{"formula": "Cu2HfVO4", "sg": "P4/mmm", "case": "at 8 GPa", "xc": "GGA-PBEsol", "density of states within about 0.2 eV of the Fermi level [states/eV per atom]": 0.334, "spin polarisation near the Fermi level [%]": 36.19, "largest spin moment on one atom [μB]": 2.039}
{"formula": "Ge2 Pb2 Y1", "sg": "No. 164", "xc": "revPBE", "density of states within about 0.2 eV of the Fermi level [states/eV per atom]": 0.368}
{"formula": "Ti2BiAlO6", "sg": "P4/mmm", "case": "at 2.5 GPa", "xc": "BLYP", "density of states within about 0.2 eV of the Fermi level [states/eV per atom]": 0.085}
{"formula": "Cr1 F6 Hf1", "sg": "No. 225", "xc": "LDA", "density of states within about 0.2 eV of the Fermi level [states/eV per atom]": 0.540, "spin polarisation near the Fermi level [%]": 100, "largest spin moment on one atom [μB]": 3.675}
{"formula": "AuSe", "sg": "P63/mmc", "xc": "r2SCAN+rVV10", "density of states within about 0.2 eV of the Fermi level [states/eV per atom]": 0.626}
{"formula": "ordered PdGe0.5Si0.5", "sg": "No. 31", "case": "-0.75% biaxial strain in the (001) plane", "xc": "GGA-PBEsol", "density of states within about 0.2 eV of the Fermi level [states/eV per atom]": 0.252, "energy relative to the unstrained cell [meV/atom]": 1.160, "mean in-plane stress, positive in tension [GPa]": -1.542}
{"formula": "rock-salt SiC", "sg": "Fm-3m", "xc": "LDA", "density of states within about 0.2 eV of the Fermi level [states/eV per atom]": 0.165, "mean Fermi velocity [10⁵ m/s]": 4.996}
{"formula": "CsCl-type RhIn", "sg": "No. 221", "xc": "GGA-PBEsol", "density of states within about 0.2 eV of the Fermi level [states/eV per atom]": 0.565, "mean Fermi velocity [10⁵ m/s]": 3.841}
{"formula": "Au1 I1 N1 Sc1", "sg": "No. 160", "xc": "LDA", "density of states within about 0.2 eV of the Fermi level [states/eV per atom]": 0.040}
{"formula": "TiMoRu2", "sg": "P4/mmm", "xc": "LDA", "density of states within about 0.2 eV of the Fermi level [states/eV per atom]": 0.754, "mean Fermi velocity [10⁵ m/s]": 4.371}
{"formula": "Al1 Co4 In1 Ru2", "sg": "No. 166", "case": "on the lattice of Fe2Co4InAl", "xc": "GGA-PBE", "density of states within about 0.2 eV of the Fermi level [states/eV per atom]": 0.771, "spin polarisation near the Fermi level [%]": -30.26, "largest spin moment on one atom [μB]": 1.478}
{"formula": "Co1 Ni1 Si2", "sg": "No. 4", "case": "-3.6% uniaxial strain along [100], other dimensions held", "xc": "GGA-PBEsol", "density of states within about 0.2 eV of the Fermi level [states/eV per atom]": 0.379, "energy relative to the unstrained cell [meV/atom]": 17.22, "uniaxial stress, positive in tension [GPa]": -14.91}
{"formula": "IrRh", "sg": "P4/mmm", "case": "-1.5% biaxial strain in the (001) plane", "xc": "vdW-DF-cx", "density of states within about 0.2 eV of the Fermi level [states/eV per atom]": 1.083, "mean Fermi velocity [10⁵ m/s]": 6.256, "energy relative to the unstrained cell [meV/atom]": 12.53, "mean in-plane stress, positive in tension [GPa]": -10.06}
{"formula": "ordered GeS1.5Se0.5", "sg": "No. 156", "case": "on the lattice of Pt2S3Se", "xc": "rev-vdW-DF2", "density of states within about 0.2 eV of the Fermi level [states/eV per atom]": 0.196}
{"formula": "Ge1 Ir2 Si2", "sg": "No. 139", "case": "+1.5% biaxial strain in the (001) plane", "xc": "GGA-PBEsol", "density of states within about 0.2 eV of the Fermi level [states/eV per atom]": 0.421, "energy relative to the unstrained cell [meV/atom]": 6.826, "mean in-plane stress, positive in tension [GPa]": 4.524}
{"formula": "Au1 In2", "sg": "No. 164", "xc": "GGA-PBEsol", "density of states within about 0.2 eV of the Fermi level [states/eV per atom]": 0.354, "mean Fermi velocity [10⁵ m/s]": 11.24}
{"formula": "C1 Ge1 Sn1 V1", "sg": "No. 115", "case": "on the lattice of GeSiCSn", "xc": "GGA-PBE", "density of states within about 0.2 eV of the Fermi level [states/eV per atom]": 0.657, "spin polarisation near the Fermi level [%]": -12.90, "largest spin moment on one atom [μB]": 0.324}
{"formula": "Al1 C2 Cd1 Zr4", "sg": "No. 187", "case": "+1.5% biaxial strain in the (0001) plane, other dimensions held", "xc": "LDA", "density of states within about 0.2 eV of the Fermi level [states/eV per atom]": 0.613}
{"formula": "Co3 Fe1", "sg": "No. 221", "xc": "LAK", "density of states within about 0.2 eV of the Fermi level [states/eV per atom]": 0.541, "mean Fermi velocity [10⁵ m/s]": 4.472, "spin polarisation near the Fermi level [%]": -61.59, "largest spin moment on one atom [μB]": 3.041}
{"formula": "Cr3 Ga1", "sg": "No. 223", "xc": "r²SCAN", "density of states within about 0.2 eV of the Fermi level [states/eV per atom]": 0.644}
{"formula": "AgGaSSe", "case": "sheet", "xc": "PBEsol+D3(BJ)", "density of states within about 0.2 eV of the Fermi level [states/eV per atom]": 0.683}
{"formula": "Se1 Sn1 Te1", "sg": "No. 156", "xc": "PBE+D3(BJ)", "density of states within about 0.2 eV of the Fermi level [states/eV per atom]": 0.507, "mean Fermi velocity [10⁵ m/s]": 6.941}
{"formula": "C2 Nb1 Si1", "sg": "No. 156", "xc": "WC", "density of states within about 0.2 eV of the Fermi level [states/eV per atom]": 0.254}
{"formula": "AlB2-type ThNi2", "xc": "r2SCAN+rVV10", "density of states within about 0.2 eV of the Fermi level [states/eV per atom]": 1.085, "mean Fermi velocity [10⁵ m/s]": 3.027}
{"formula": "Ge1 Pd1 Ru1", "sg": "No. 129", "case": "-1.5% biaxial strain in the (001) plane", "xc": "GGA-PBE", "density of states within about 0.2 eV of the Fermi level [states/eV per atom]": 1.244, "spin polarisation near the Fermi level [%]": -0.14, "largest spin moment on one atom [μB]": 0.283, "energy relative to the unstrained cell [meV/atom]": 2.232, "mean in-plane stress, positive in tension [GPa]": -0.940}
{"formula": "Al4 Ir2 Mo1 Ru2", "sg": "No. 156", "case": "-1.5% uniaxial strain along [0001]", "xc": "SCAN", "density of states within about 0.2 eV of the Fermi level [states/eV per atom]": 0.739, "energy relative to the unstrained cell [meV/atom]": 1.336, "uniaxial stress, positive in tension [GPa]": -1.514}
{"formula": "Ba1 Fe2 Hf1 O6", "sg": "No. 123", "xc": "GGA-PBEsol", "density of states within about 0.2 eV of the Fermi level [states/eV per atom]": 0.516, "spin polarisation near the Fermi level [%]": -52.36, "largest spin moment on one atom [μB]": 1.852}
{"formula": "Fe1 Lu1 Te3", "sg": "No. 221", "xc": "GGA-PBE", "density of states within about 0.2 eV of the Fermi level [states/eV per atom]": 1.266, "spin polarisation near the Fermi level [%]": -47.82, "largest spin moment on one atom [μB]": 2.279}
{"formula": "C3 Ge1 Si4", "sg": "No. 215", "xc": "PBE+D3(BJ)", "remark": "doubtful", "density of states within about 0.2 eV of the Fermi level [states/eV per atom]": 0.107}
{"formula": "Ag3 Cu3 Sn2", "sg": "No. 6", "case": "-2% biaxial strain in the (001) plane", "xc": "PBE+D3(BJ)", "density of states within about 0.2 eV of the Fermi level [states/eV per atom]": 0.250}
{"formula": "CoPd2NiGe4", "sg": "Pm", "case": "+2% biaxial strain in the (001) plane", "xc": "AM05", "density of states within about 0.2 eV of the Fermi level [states/eV per atom]": 0.344}
{"formula": "Au2 Mg1 O4 Si1", "sg": "No. 164", "xc": "PBE+U+D3(BJ)", "density of states within about 0.2 eV of the Fermi level [states/eV per atom]": 0.689}